First-principles data

- CrF7Tl2Zn in Ima2, orthorhombic: DFT (r2SCAN) maximum local spin moment 2.870 Bohr magnetons
- Pt6CoNiSi8 in Cm, +3% biaxial strain in the (001) plane: SevenNet-l3i5 (machine-learned potential) elastic strain energy 15.48 meV per atom, average of the two in-plane principal stresses (tension taken as positive) 5.524 GPa
- Hg2BiCl in R3m: DFT-LDA (remark: doubtful: it relaxed to a cell whose proportions differ from the given one's by over 8%) density of states N(E) averaged over approximately EF ± 0.2 eV 0.339 states/eV per atom, mean carrier speed at the Fermi energy 4.514 10⁵ m/s
- CoBr2, sheet: LAK conduction band minimum below the vacuum level 5.09 eV
- CdLi2Sn in Fm-3m, cubic: DFT (r2SCAN) E_f -0.32 eV atom⁻¹
- CsW3Cl9 in P-3, -0.8% biaxial strain in the (0001) plane: DFT (PBEsol) (remark: doubtful: the average over energy may be far from the value at the Fermi level itself, and can even change the other way) density of states N(E) averaged over approximately EF ± 0.4 eV 0.414 states/eV per atom
- AsGaIn2Sb2 in P3m1, trigonal: PET-OMat-S (machine-learned potential) cell volume per atom 32.1 Å³/atom
- 8H-CSi in P6_3mc, hexagonal, +1% biaxial strain parallel to (0001): DFT (PBEsol) a-axis length 3.112 Å, lattice parameter c 20.11 Å, theoretical density 3.159 g/cc, average nearest-neighbor distance ⟨dNN⟩ 1.892 Å, shortest Si–neighbor distance in the first coordination shell 1.891 Å, longest center-to-vertex distance in the Si coordination polyhedron 1.902 Å; vs lab value: unstrained CSi (4H, P63mc): density = 3.21 g/cm³; unstrained CSi (8H, P63mc): a = 3.078, c = 20.108 Å
- Cl5IK2PbSn in Pmmm, orthorhombic: DFT (PBE) direction-averaged hole mass mh (harmonic mean) 0.145 m_0
- O6SeW in P4/mmm, tetragonal: DFT (PBEsol) density of states N(E) averaged over approximately EF ± 0.2 eV 0.464 states/eV per atom
- Lu2S4Zn in Fd-3m, cubic: PBE+D3(BJ) electron band mass 0.21 m_0
- tetragonal HfO2, under uniaxial strain of +1.5% in the [100] direction: HSE06@PBE calculated energy gap 6.38 eV; vs lab value: unstrained HfO2 (phase not stated): band gap = 5.68 eV
- Hg2SSe in P3m1, trigonal, -3% biaxial strain parallel to (0001): DFT (r2SCAN) cell volume per atom 27.0 Å³/atom
- BaSb2 in P2_1/m, monoclinic: DFT (PBEsol) (remark: doubtful) density of states N(E) averaged over approximately EF ± 0.2 eV 0.141 states/eV per atom
- antiperovskite AlCTi3: PET-MAD-S 1.6 (machine-learned potential) E_f -0.70 eV atom⁻¹
- AlGaIn2SSe3 in P3m1, trigonal, under uniaxial strain of +1.6% in the [1-100] direction: PBE+D3(BJ) electron band mass 0.13 m_0
- LiBiTi2O6 in R3, -1% biaxial strain in the (0001) plane: DFT (r2SCAN) (remark: doubtful) direction-averaged hole mass mh (harmonic mean) 2.040 m_0
- 2H-PbI2 in P-3m1, -0.75% biaxial strain in the (0001) plane: PBE+D3(BJ) εs 16.0; vs lab value: unstrained PbI2 (P-3m1): static permittivity = 20.8 (at 0.5 to 1 MHz)
- CaLiSb in P4/nmm, tetragonal, +3% biaxial strain parallel to (001): WC elastic strain energy 9.488 meV per atom, average of the two in-plane principal stresses (tension taken as positive) 1.931 GPa
- Ag3Ca2Ga3 in Pm, monoclinic, -1.5% biaxial strain parallel to (010): DFT (PBE) cell volume per atom 21.1 Å³/atom
- C2Cs2Pt in P-3m1, trigonal, under uniaxial strain of +4.5% in the [0001] direction: DFT (PBE) elastic strain energy 39.97 meV per atom, longitudinal stress in uniaxial tension (+) or compression (−) 8.758 GPa
- Mg6SSe4Te in P3m1, trigonal: MACE-MPA-0 (machine-learned potential) elastic stiffness constant C44 15.45 GPa, Poisson's ratio (Voigt–Reuss–Hill average) 0.340, vL (polycrystal) 4.654 km s⁻¹, S-wave velocity of the polycrystalline material 2.290 km s⁻¹, Debye temperature (elastic) 253.3 K
- Ga5AlP4As2 in Cm: DFT (r2SCAN) direction-averaged hole mass mh (harmonic mean) 0.220 m_0
- LiO6RbTa2 in R32, rhombohedral, under an applied pressure of 5 GPa: DFT (PBE) calculated lowest direct band-gap energy E_dir 2.518 eV